First-principles data

amorphous ternary oxide containing indium and gallium in a mole ratio of 2 to 1, O atom (bonded to 3 In; 2.92 Å from the defect) at interstitial H (charge +1; as a hydroxyl; nearest metals Ga at 2.5 Å, In at 2.7 Å, In at 2.8 Å, Ga at 3.1 Å and In at 3.1 Å) by HSE06 on r2SCAN geometries (remark: such values missed their lab check; a learned potential made the glass; includes a lasting rearrangement of the glass) => ¹⁷O QCC (C_Q) 5.62 MHz
o-Hf0.5Zr0.5O2(100) on a-SiO2, Hf atom (bonded to 6 O at 1.94 to 2.56 Å; 2.5 Å from the defect's centre; 1.3 Å into the orthorhombic Hf0.5Zr0.5O2 from the interface) at an O vacancy (charge 0; 3.0 Å into the orthorhombic Hf0.5Zr0.5O2 from the interface) in a stack by r2SCAN ΔSCF on HSE06 geometries (remark: atoms' shifts narrowly missed their lab check; one small model of the interface; the alloy is an ordered stand-in; the frozen core made Hf's shifts 21% too large in test molecules) => Hf 4f BE shift vs. the same atom without the defect -0.66 eV
cation-anion co-doped m-Hf0.5Zr0.5O2 (P21/c), La on 3.12% of cation sites, H on 1.56% of anion sites, fully relaxed, single Zr16Hf15LaO63H SQS by r2SCAN+rVV10 => mean net Bader charge of La 2.12 e, mean net Bader charge of Hf 2.72 e, mean net Bader charge of Zr 2.68 e, mean net Bader charge of O -1.35 e, mean net Bader charge of H -0.62 e
gas-phase dissociative electron attachment e⁻ + Cu(acac)(NMe3) → Cu(acac)⁻ + NMe3, acac: acetylacetonato by ωB97M-V//ωB97X-D3(BJ) (remark: not checked against measurements) => thermodynamic threshold (T = 0 K) 0.97 eV
amorphous ternary oxide containing indium and gallium in a mole ratio of 1 to 2, In atom (neighbours O at 2.09, 2.15, 2.17, 2.18, 2.20 and 2.30 Å; nearest metal In at 3.04 Å; 4.76 Å from the defect) at an O vacancy (charge +1; the missing O was bonded to 3 Ga; nearest metals Ga at 1.6 Å, Ga at 1.8 Å, Ga at 2.1 Å, In at 3.1 Å and Ga at 3.6 Å) by HSE06 on r2SCAN geometries (remark: a learned potential made the glass; it may ionize in a larger cell; this form is never the stable one in HSE06) => integrated s spin density within the atom's PAW sphere 0.003 electrons, p-orbital spin population in the atom's PAW sphere 0.001 electrons, d-projected spin population within the atomic PAW sphere 0.001 electrons
dissociation of adsorbed C2H6 into 2 adsorbed CH3 on Rh(100) by rev-vdW-DF2 (remark: not checked against measurements) => Δ_rE for separately adsorbed species 0.10 eV
reaction Ru(C6H6)(chd)* → Ru(cyclo[CH2CHCHCHCHCH])(C6H6)* + H* on Ru(0001) precovered with 7.5 CO per nm², 1.59 nm² cell, chd: 1,3-cyclohexadiene by harmonic transition-state theory on rev-vdW-DF2 (remark: this method missed its lab check on clean surfaces' barriers; any barrier to entering the layer is left out; may be too fast, as any rise to the separated fragments isn't counted) => log₁₀ of the reaction probability per gas-surface collision at 300 °C, without blocking by the layer 0.0
bare Pt(111), Cl atom (bonded to 3 Pt of the surface) of the adsorbed product of the step BCl3 → BCl2* + Cl*, coverage 0.94 per nm² by r2SCAN ΔSCF on r2SCAN+rVV10 geometries (remark: not checked against measurements; the program warned about the relaxation's electronic state; the product may have lower forms) => Cl 2p3/2 binding energy shift relative to Cl bonded to B in gas-phase BCl3 (work function of the adsorbate-free surface added) -2.65 eV, Cl 2p3/2 BE shift, initial-state part (adsorbate-free surface WF added, reference: Cl bonded to B in gas-phase BCl3) 1.30 eV, Cl 2p3/2 BE shift due to final-state effects, referenced to Cl bound to B in BCl3 vapor (WF of the adsorbate-free surface added to the BE) -3.95 eV
monoclinic ZrO2, defect pair of Zr-site Si and Zr-site Hf, charge -1, C1 symmetry, atom: the defect's Si, with 3 O as neighbours by r²SCAN => highest single-atom vibrational wavenumber with all other atoms frozen 576 1/cm, Einstein wavenumber along the intermediate principal axis (all other atoms fixed) 500 1/cm, ν̃_E (softest axis, all other atoms fixed) 447 1/cm
near-interface V_O, amorphous HfO2 on 1L WSe2, z = 2.0 Å into a-HfO2 (z = 0 at interface 1), bonding neighbors: 3 Hf by HSE06+D3(BJ) (remark: one site in one model; the defect moves or rebonds away from this site) => total spin magnetic moment (q = +2) 0.00 Bohr magnetons, minimum Hf–Hf distance across the vacancy (q = +2) 3.23 Å
Mn at the Σ5 (310)[001] symmetric tilt grain boundary in fcc Ir, substituting for Ir, 4.28 solute atoms per nm² by LDA + Landauer transport (remark: the same calculation in r2SCAN missed its lab check on pure metals' clean boundaries; the solute changed the boundary's structure; what a magnetic solute adds depends strongly on the functional; may not be converged) => spin-up channel area-specific resistance 1.65 fΩ m², spin-down areal resistance 1.38 fΩ m²
α-cristobalite SiO2(101) slab bearing 4.9 single silanols (≡Si-OH) per square nanometer of surface, band of the Hf-O stretch of OH bonded to Hf (mixed with the bend of OH bonded to Hf; the higher in wavenumber of 2 such; one mode per cell) at the reacting site before the step Hf-O-H* + HfCl4 → Hf-O-HfCl3* + HCl (earlier: HfCl4 binds at O-H and loses Cl as HCl, then H2O replaces the grafted group's Cl with OH, releasing HCl (three times)), 1.6 nm² surface cell by PBEsol => d_avg of the bonds involved in the stretching mode 1.993 Å